Calculated properties

r2SCAN+rVV10 gives P42/mnm TaO2(100) on R-3c IrF3(0001) a minimum interfacial distance of 2.02 Å and an interface dipole (ID) of -1.81 eV.